DFT results

Q: What does r²SCAN give for TiMo2SnS8 [C2/m] (-0.8% biaxial strain in the (001) plane)?
A: The atomic volume is 20.3 Å³ per atom.

Q: What does r²SCAN give for cubic Sr2RuFeO6 [Fm-3m]?
A: The Voigt–Reuss–Hill shear modulus is 93.40 GPa, the Young's modulus E in the Hill approximation is 236.9 GPa, the single-crystal elastic constant C11 is 295.9 GPa, the single-crystal elastic constant C12 is 107.6 GPa, the single-crystal elastic constant C44 is 92.88 GPa and the max. atomic spin moment ms is 3.854 μ_B.

Q: What does GGA-PBE give for orthorhombic CoPt2Ni [Cmmm] (ε_biax = -1% in the (010) plane)?
A: The total magnetic moment per atom is 0.85 Bohr magnetons per atom.

Q: What does GFN1-xTB (tight binding) give for InGaP2 [P3m1] (+2.4% biaxial strain in the (0001) plane)?
A: The lowest zone-center optical phonon frequency (negative if imaginary) is 56.55 cm-1.

Task: estimate the GGA-PBE result for HfTa [C2/m].
Answer: theoretical VBM–CBM gap 0.00 eV

Task: estimate the GGA-PBEsol result for Heusler MnNi2Al (under uniaxial strain of +3% in the [001] direction).
Answer: density 7.093 g/cm^3, average distance from each atom to its closest neighbor 2.476 Å, minimum first-shell coordination distance d_min of Al 2.476 Å, largest Al–ligand distance in the first coordination shell 2.476 Å and mean lateral strain ε_lat -1.383 %

Q: What does GGA-PBE give for monoclinic Tl6AsSbO6 [Cm] (P = 3 GPa)?
A: The lattice parameter a is 6.633 Å, the unit-cell parameter b is 8.572 Å, the lattice parameter c is 10.08 Å, the density is 8.973 g/cm^3, the average distance from each atom to its closest neighbor is 2.204 Å and the minimum first-shell coordination distance d_min of O is 1.811 Å.

Q: What does GGA-PBE give for trigonal GaAlN2 [P3m1] (ε_biax = -0.8% in the (11-20) plane)?
A: The E(ε) − E(0) is 1.726 meV atom⁻¹ and the average in-plane stress (tensile positive) is -3.048 GPa.